Computed values

Compound, Symmetry, Case, Functional, Ionization potential [eV]
LBGO, P31, "(10-10) surface, O termination above O, LaGe and O, from the bulk band edges", HSE06, 8.44